{"compound": "orthorhombic Mg2TeO5", "space_group": "Cmcm", "method": "r2SCAN", "mean atomic volume [Å^3/atom]": 12.2}
{"compound": "tetragonal YFe8Al4", "space_group": "I4/mmm", "method": "r2SCAN", "magnetization M [μB/atom]": 1.46}